First-principles data

Crystal	Symmetry	Case	Functional	Remark	Substitution energy [eV]
monoclinic Ba2GeBi2	C2/m	Sr_Ba defect (10-fold site), site fraction 1/12	PET-MAD-S 1.6 (machine-learned potential)	-	0.41
Cr23C6-type Co23B6	-	Si_Co defect (next to 3 B), site fraction 1/23	r²SCAN+rVV10	doubtful: it includes the strain energy of another functional's geometry	-0.01